Calculated properties

With PBEsol, we obtain for RbTaSCl4 (space group C2, no. 5) (+1% isotropic strain within the (010) plane) a lattice constant a of 11.73 Å, a b of 5.066 Å, a c lattice constant of 7.097 Å, a theoretical density of 3.736 g/cc, a mean nearest-neighbour distance of 2.460 Å and a shortest bond length from Cl to its first coordination sphere of 2.361 Å. With r2SCAN, we obtain for Ta5Mo (space group P-3m1) a lattice constant a of 4.634 Å, a c lattice constant of 5.673 Å, a theoretical density of 15.75 g/cc and a mean nearest-neighbour distance of 2.817 Å.